Calculated properties

SnTe2 (P63mc), +1.5% uniaxial strain along [0001] / HSE06+D3(BJ) / calculated band gap 0.00 eV
Ba$_3$CaW$_2$O$_6$F$_8$ (#1) / mBJ / calculated band gap 4.76 eV
Mo$_2$Ta$_2$S$_3$Te$_5$ (#156), in the Mo$_2$V$_2$S$_3$Te$_5$ lattice / DFT-r2SCAN / calculated band gap 0.00 eV
SnTa$_2$Se$_4$ (#12) / DFT-PBEsol / calculated band gap 0.00 eV
Pd$_8$AgAu (#10), in the Cu$_8$AgAu lattice / HSE03 / calculated band gap 0.00 eV
AuNiSn (#189), +0.8% biaxial strain parallel to (11$\bar{2}$0) / DFT-PBEsol / calculated band gap 0.00 eV
LaZrAs2 (R-3m) / SCAN / calculated band gap 0.00 eV
FePd4Ni4 (I4/mmm), +3% biaxial strain in the (110) plane, other dimensions held / DFT-PBEsol / calculated band gap 0.00 eV
Ti$_2$NbN$_3$ (#71), -1% biaxial strain parallel to (010) / LAK / calculated band gap 0.00 eV
Cd$_3$ZnS$_4$ (#166) / DFT-HSE06 / calculated band gap 1.08 eV
Cd$_3$STe$_2$ (#44) / DFT-HSE06 / calculated band gap 1.14 eV
magnesium hexafluorotitanate (MgTiF$_6$) (#163), +3% strain applied along the [0001] axis / B3PW91 / calculated band gap 7.09 eV
SrSc$_2$ZrO$_6$ (#123) / GW (G0W0@PBEsol) / calculated band gap 2.42 eV
HfTi$_2$Zn$_2$Al$_2$ (#12), +0.75% biaxial strain parallel to (001) / r²SCAN+SOC / calculated band gap 0.00 eV
Sr$_3$Ge$_2$O$_7$ (#139), uniaxial strain ∥ [110]: +3%, transverse dimensions constant / DFT-r2SCAN / calculated band gap 1.92 eV
C$_8$H$_4$Cl$_2$N$_2$ (#15), pressurized to 4 GPa / HSE06+D3(BJ) / calculated band gap 2.90 eV